Calculations on the complex formed by the Al vacancy and interstitial H in theta-Al2O3 (charge 0, spin 1, on the Al site with 4 O at a mean 1.77 Å, about C1 symmetry, nucleus: O with 2 Al at 1.90 Å, with the most spin) with HSE06 yield an oxygen-17 hyperfine interaction tensor eigenvalue closest to zero of 43.1 MHz, an intermediate-magnitude principal value of the ¹⁷O hyperfine tensor of 43.8 MHz, a ¹⁷O principal hyperfine coupling constant (largest in magnitude) of -157 MHz and a core-polarisation term of the isotropic ¹⁷O HFCC of 56.0 MHz.

With HSE06, we obtain for the complex formed by a Ti-for-Hf substitution and interstitial O in ferroelectric orthorhombic HfO2 (charge +1, spin 1/2, about C1 symmetry, nucleus: O with 1 Ti at 2.04 Å and 2 Hf at 2.04 to 2.17 Å, 2.43 Å from the atom with the most spin) (remark: this charge is never the stable one; the electron may be partly the host's own) an oxygen-17 hyperfine interaction tensor eigenvalue closest to zero of 1.90 MHz, an intermediate-magnitude principal value of the ¹⁷O hyperfine tensor of 2.45 MHz, a ¹⁷O principal hyperfine coupling constant (largest in magnitude) of -12.5 MHz and a core-polarisation term of the isotropic ¹⁷O HFCC of 3.78 MHz.